orthorhombic ordered Ta₀.₅Nb₀.₅W₃ [Cmmm] by DFT (PBEsol) (remark: without LO-TO splitting) => ω_max(Γ) 257 cm^-1
tetragonal AuMnSb [P4/nmm] by DFT (PBEsol) (remark: not the ground state; without LO-TO splitting) => ω_max(Γ) 224 cm^-1